{"compound": "AlH3(N(CH3)3) adsorbed on Mo(110) precovered with 2.3 (Cp) per nm²", "system": "1.75 nm² cell", "method": "r2SCAN+rVV10//rev-vdW-DF2", "remark": "the same calculation in rev-vdW-DF2 missed its lab check on clean surfaces; it may split as it lands; an adsorbed state may be short-lived; the clean surface's cell may differ in width", "change in adsorption energy relative to the clean surface (positive = weaker binding) [eV]": 0.30}
{"compound": "SiGe:Se (F-43m, N_Se = 3.7×10²⁰ cm⁻³, 1.56% of Si sites)", "system": "ordered alloy, periodic dopants (q = 0, site sym. -43m), undoped r2SCAN cell, w/o SOC", "method": "TASK on r2SCAN geometries", "remark": "not checked against measurements; its carriers are neither clearly free nor bound; the conduction band edge is ill-defined", "energy of the lowest split conduction-band-edge level in the doped crystal relative to the undoped edge [eV]": -0.290, "spectral weight (split conduction band edge, lowest level) [%]": 25, "shift with doping of the next-to-lowest level of the split conduction band minimum (CBM) [eV]": 0.008, "Bloch spectral weight of the next-to-lowest level of the split CB edge [%]": 48, "energy change from undoped to doped crystal for the third-lowest sublevel of the conduction band minimum [eV]": 0.130, "weight of the third-lowest level split from the CBM [%]": 25}
{"compound": "Si(100)-(2×1) with the dangling bond of each dimer atom saturated by H", "system": "band of the C-C stretch of CH bonded to two C (mixed with the bend of CH bonded to two C; the 2nd highest in wavenumber of 4 such; one mode per cell) at the reacting site after the step Si-H* + SiPh(OMe)3 → Si-SiPh(OMe)2* + MeOH, computational cell 1.2 nm² in area", "method": "GGA-PBEsol", "remark": "not checked against measurements; the product may have lower forms; rough, from few k-points", "integrated IR absorption intensity per cell, summed over both in-plane polarisations [km/mol]": 0.0}
{"compound": "GaP (F-43m) with Ge on 1.56% of the P sites (3.9×10²⁰ cm⁻³)", "system": "periodic array of neutral dopants, at the undoped r2SCAN lattice", "method": "r²SCAN", "remark": "the same calculation in HSE06 missed its lab check", "relative spin-orbit correction to the hole conductivity mass (host bands held rigid, equal hole density) [%]": 7}
{"compound": "polar orthorhombic (Pca21) ZrO2 with Sc on 12.5% of the cation sites and compensating vacancies on 3.12% of the O sites", "system": "clamped to the polar phase's (111) plane at 0% biaxial strain, in its own lowest orientation, one quasi-random Zr28Sc4O62 cell", "method": "HSE06 on r2SCAN+rVV10 geometries", "remark": "not checked against measurements; the polar phase is strongly distorted; the best-oriented polar phase is strongly distorted", "highest occupied electronic level measured from that of the polar Pca2_1 film, with energies lined up at the anions [eV]": 0.00, "conduction-band offset relative to the polar Pca21 film (anion-aligned) [eV]": 0.00}
{"compound": "amorphous indium gallium zinc oxide with an atomic ratio of In:Ga:Zn = 2:1:2", "system": "Zn atom (neighbours O at 1.91, 1.93 and 2.05 Å; H at 1.70 Å; nearest metal Zn at 2.52 Å; 1.7 Å from the defect) at an O vacancy holding one H (charge +1; as H on metal; the missing O was bonded to 1 In and 3 Zn; nearest metals Zn at 1.9 Å, Zn at 2.3 Å, Zn at 2.5 Å, In at 2.8 Å and Zn at 3.8 Å)", "method": "LAK on r2SCAN geometries", "remark": "such values missed their lab check; a learned potential made the glass; the sign means little, as η is near 1", "⁶⁷Zn quadrupolar coupling constant C_Q [MHz]": 20.2, "ηQ": 0.98}
{"compound": "a single Sb adatom at a B step (with a triangular microfacet) of Au(111)", "method": "transition-state theory on PBEsol with r2SCAN+rVV10's prefactor", "remark": "the same calculation in r2SCAN+rVV10 missed its lab check on barriers", "per-path rate constant for adatom hopping on the terrace at 25 °C [s⁻¹]": 1.2e+10, "per-path rate constant for adatom hopping on the terrace at 100 °C [s⁻¹]": 3.5e+10, "per-path rate constant for adatom hopping on the terrace at 250 °C [s⁻¹]": 1.2e+11}
{"compound": "Ge(001) 2×1 surface without co-adsorbates", "system": "reaction CH2* → CH* + H* (decomposition of an adsorbed fragment; the group's H moves to a surface Ge atom that is bonded to its site) bridging neighbouring atoms of two dimers in one row (Ge and Ge), slab model with a 2.56 nm² lateral cell", "method": "transition-state theory on RPBE//r2SCAN+rVV10", "remark": "r2SCAN+rVV10 missed its lab check on barriers; the surface rearranged as it relaxed", "decadic logarithm of the kinetic constant for passing over the barrier, k in s⁻¹, at 300 °C": -9.3, "decadic logarithm of the kinetic constant for passing over the barrier, k in s⁻¹, at 400 °C": -5.9, "decadic logarithm of the kinetic constant for passing over the barrier, k in s⁻¹, at 500 °C": -3.4}
{"compound": "Si3H8* → SiH3SiH2SiH2* + H* step on Si-terminated NiSi2(111) at a CH2CHCH2 precoverage of 5.2 nm⁻²", "system": "slab area 1.15 × 10⁻¹⁴ cm² per cell", "method": "harmonic transition-state theory on r2SCAN+rVV10//rev-vdW-DF2", "remark": "the same calculation in rev-vdW-DF2 missed its lab check on clean surfaces' barriers; the surface itself rearranges; the layer has a lower arrangement that the search missed; the search may have missed a lower arrangement of the layer; the barrier may be too low, as DFT didn't follow the whole path", "base-10 logarithm of the forward reaction rate constant in s⁻¹ at 200 °C": -7.5, "base-10 logarithm of the forward reaction rate constant in s⁻¹ at 300 °C": -4.1, "base-10 logarithm of the forward reaction rate constant in s⁻¹ at 400 °C": -1.7, "log10(k_rev/s⁻¹) at 300 °C, per site at unit coverages": -6.1}
{"compound": "N_O point defect close to the interface of amorphous HfO2 on amorphous In3GaZn2O8", "system": "z = 0.5 Å into a-HfO2 (z = 0 at interface 1), bonding neighbors: 2 Hf, 1 In, 1 Zn", "method": "HSE", "remark": "one site in one model; a metastable level; includes a wider rearrangement of the stack; not converged with the cell's size; this method missed its lab check; includes rebonding", "Franck–Condon (vertical) transition level from charge +2 to +1, above Ev of a-In3GaZn2O8 [eV]": 2.72, "E(q = +1, geometry of q = +2) − E(q = +1, relaxed geometry) [eV]": 1.39, "Franck–Condon (vertical) transition level from charge +1 to +2, above Ev of a-In3GaZn2O8 [eV]": -0.10, "E(q = +2, geometry of q = +1) − E(q = +2, relaxed geometry) [eV]": 1.43, "ΔQ between the relaxed geometries of charge states +2 and +1 [amu^½ Å]": 11.8}
{"compound": "amorphous In-Ga oxide (In:Ga = 1:1)", "system": "Ga atom (bonded to 4 O; 2.92 Å from the defect) at an O vacancy with one H 3.2 Å away (charge -1; as H on metal; the missing O was bonded to 1 In and 2 Ga; the metals nearest to the vacant site are In at 1.7 Å, Ga at 1.7 Å, Ga at 2.2 Å, Ga at 2.6 Å and Ga at 3.5 Å)", "method": "HSE06 on r2SCAN geometries", "remark": "such values missed their lab check; a learned potential made the glass; metals trap two of the electrons, and in HSE06 such forms are almost never as stable as charge +1; includes a lasting rearrangement of the glass", "⁷¹Ga QCC (C_Q) [MHz]": 10.0}
{"compound": "CO on a-Si3N4 with 4.3 F and 4.3 NH per nm²", "system": "adsorbed as the whole molecule, 0.86 per square nanometre", "method": "ωB97M-V//r2SCAN+rVV10", "remark": "not checked against measurements; one small patch, and a learned potential made the glass; the surface is metastable, as it has a lower form; at best metastable, as a reacted form is lower in r2SCAN+rVV10", "adsorption energy (negative if bound) [eV]": -0.27}
{"compound": "a-Hf2Si2O5N2", "system": "one N2 molecule, at one cell's bottleneck, in a ring of 3 Hf, 1 Si, 3 N and 1 O atoms, centred 2.15 Å from the nearest atom of the undisturbed glass, closest contact N to N 2.34 Å", "method": "transition-state theory on r2SCAN+rVV10", "remark": "not checked against measurements; a learned potential made the glass; for the intact gas, which may also react with the glass; the gas is partly an ion, which semilocal DFT favours; uncertain by an order of magnitude or more; a real film may be far more permeable", "decadic logarithm of the gas permeability coefficient in mol·m⁻¹·s⁻¹·Pa⁻¹ for that cell at infinite dilution and 25 °C": -60.8, "decadic logarithm of the gas permeability coefficient in mol·m⁻¹·s⁻¹·Pa⁻¹ for that cell at infinite dilution and 200 °C": -44.2, "decadic logarithm of the gas permeability coefficient in mol·m⁻¹·s⁻¹·Pa⁻¹ for that cell at infinite dilution and 400 °C": -35.7, "decadic logarithm of the gas permeability coefficient in mol·m⁻¹·s⁻¹·Pa⁻¹ for that cell at infinite dilution and 900 °C": -27.0}
{"compound": "gas-phase ligand-exchange reaction Ni(acac)2 + SiH2I2 → Ni(acac)I + SiH2IOC(CH3)(CHC(CH3)(O))", "system": "acac: acetylacetonate", "method": "PBE0-D3(BJ)//ωB97X-D3(BJ)", "remark": "not checked against measurements; a ground state's spin is unsure", "ΔH_rxn at 298 K [kJ mol⁻¹]": 11.5}
{"compound": "F diffusion along the Cu(111)/Ru(0001) coincidence interface", "system": "13:12 surface cells in registry, relative rotation 16.1°, ruthenium strained by -2.7% and -2.7%", "method": "GGA-PBEsol", "remark": "the same calculation in r2SCAN missed its lab check; an idealized interface", "activation energy for diffusion along [-101] (including any defect formation energy) [eV]": 1.48, "activation energy for diffusion along [1-21] (including any defect formation energy) [eV]": 1.48, "change in diffusion activation energy from bulk to boundary (direction of lowest activation energy) [eV]": 0.27, "difference between grain-boundary and bulk activation energies plus segregation energy (lowest-barrier direction) [eV]": -0.22}
{"compound": "otherwise unpassivated InSb(110) surface", "system": "reaction C2H5* + H* → C2H6(g) (recombinative desorption) at two bonded surface atoms (In-C2H5 and Sb-H), slab model with a 1.80 nm² lateral cell", "method": "r2SCAN+rVV10", "remark": "this method missed its lab check on barriers", "forward activation energy [eV]": 1.22, "Eb,rev referenced to the adsorbed products [eV]": 2.19}